DFT results

surface reaction HCOOH_ads → CHOH_ads + O_ads on Ir(111) with 7.8 × 10¹⁴ cm⁻² of preadsorbed CO, supercell area of 1.03 nm² by rev-vdW-DF2 (remark: the barrier may be too high, as the path starts above the reactants' lowest state; the layer rearranges into a higher form than its reference, and a lower one may exist) -> length of the breaking O-C bond in the transition state 2.09 angstrom, modulus of the imaginary harmonic frequency of the transition structure on a rigid slab 304 cm-1, q_Bader(ads) at the TS -0.54 e, ZPVE correction to the forward barrier height -0.05 eV